Formula, Space group, Functional, Result
V2PtGe, "P4/mmm, No. 123", DFT (r2SCAN), "sizes of spin moments (with spin-orbit coupling, V) 1.48 μB"
Rb2RhU3O12, R-3m, DFT (r2SCAN), "sizes of spin moments (with spin-orbit coupling, Rh) 0.49 μB"
PuPdPt2, "P4/mmm, No. 123", DFT (r2SCAN), "sizes of spin moments (with spin-orbit coupling, Pu) 4.07 μB"
V5NiPt4, "P4/mmm, No. 123", DFT (r2SCAN), "sizes of spin moments (with spin-orbit coupling, Ni) 0.38 μB; net spin moment (with spin-orbit coupling) 0.47 μB per formula unit"